W(CH₃)₄* → W(CH₃)₃* + CH₃* on W(110) | rev-vdW-DF2 | breaking W-C bond distance at the TS: 2.95 Å | ν_imag of the transition state (magnitude, slab frozen): 150 cm-1 | net Bader charge of the adsorbate at the transition state: -1.05 e | ΔZPE‡ (forward): -0.04 eV